First-principles data

## ErZn2 (space group Imma)
r²SCAN, for the best-conducting or the mean polarisation results
remark: above a zero of ε1 at 2.48 eV that is too damped to count
energy of the lowest plasmon for the best-conducting or the mean polarisation: 13.53 eV

## MnCo5Ga2 (space group I4/mmm)
r²SCAN, for the best-conducting or the mean polarisation results
remark: above a zero of ε1 at 2.83 eV that is too damped to count
energy of the lowest plasmon for the best-conducting or the mean polarisation: 16.35 eV

## Lu3Cu4Si4 (space group Immm)
r²SCAN, for the best-conducting or the mean polarisation results
remark: above a zero of ε1 at 1.22 eV that is too damped to count
energy of the lowest plasmon for the best-conducting or the mean polarisation: 16.59 eV

## YTaB4 (space group P6/mmm)
r²SCAN, for the best-conducting or the mean polarisation results
remark: above a zero of ε1 at 1.12 eV that is too damped to count
energy of the lowest plasmon for the best-conducting or the mean polarisation: 20.57 eV

## ZrTa5C5 (space group C2/m)
r²SCAN, for the best-conducting or the mean polarisation results
remark: above a zero of ε1 at 1.66 eV that is too damped to count
energy of the lowest plasmon for the best-conducting or the mean polarisation: 23.08 eV

## CsAu2Sn2 (space group C2/m)
r²SCAN, for the best-conducting or the mean polarisation results
remark: above a zero of ε1 at 1.63 eV that is too damped to count
energy of the lowest plasmon for the best-conducting or the mean polarisation: 8.82 eV

## Ag5Al3 (space group C2/m)
r²SCAN, for the best-conducting or the mean polarisation results
energy of the lowest plasmon for the best-conducting or the mean polarisation: 9.91 eV

## Pd5Al2 (space group Ibam)
r²SCAN, for the best-conducting or the mean polarisation results
remark: above a zero of ε1 at 6.20 eV that is too damped to count
energy of the lowest plasmon for the best-conducting or the mean polarisation: 15.95 eV

## LiZn3Ga (space group P21/m)
r²SCAN, for the best-conducting or the mean polarisation results
energy of the lowest plasmon for the best-conducting or the mean polarisation: 13.05 eV

## TaCuAl (space group Amm2)
r²SCAN, for the best-conducting or the mean polarisation results
remark: above a zero of ε1 at 3.14 eV that is too damped to count
energy of the lowest plasmon for the best-conducting or the mean polarisation: 18.62 eV

## Sc3Bi2Se (space group P-3m1)
r²SCAN, for the best-conducting or the mean polarisation results
remark: above a zero of ε1 at 0.94 eV that is too damped to count
energy of the lowest plasmon for the best-conducting or the mean polarisation: 15.85 eV

## Nb6SiC3 (space group P21/m)
r²SCAN, for the best-conducting or the mean polarisation results
remark: above a zero of ε1 at 1.11 eV that is too damped to count
energy of the lowest plasmon for the best-conducting or the mean polarisation: 21.43 eV